Calculated properties

titanium substituting for hafnium near the interface of amorphous HfO$_2$ on amorphous SiO$_2$, 0.4 Å from interface 2 in a-HfO$_2$, coordinated by 7 O; hybrid DFT (HSE06) (remark: one site in one model; this method missed its lab check); A$_{iso}$(47Ti) of the atom with the highest spin population, q = -1 30.7 MHz